PBEsol ΔSCF on r2SCAN geometries predicts that a Hf atom (bonded to 5 O at 1.99 to 2.25 Å, 1 F at 2.11 Å and 1 Pt at 3.20 Å; bonded to the added F; 3.0 Å into the monoclinic HfO2(010) from the electrode's outer plane) at F on O's site (2.4 Å into the monoclinic HfO2(010) from the electrode's outer plane) in a stack of monoclinic HfO2(010) between Pt(111) electrodes (remark: atoms' shifts narrowly missed their lab check; one small model of the interface; the oxide's binding energies are probably too high) has a Fermi-referenced Hf 4f binding energy of the solid minus the vacuum-referenced value for HfF₄ gas of -8.79 eV.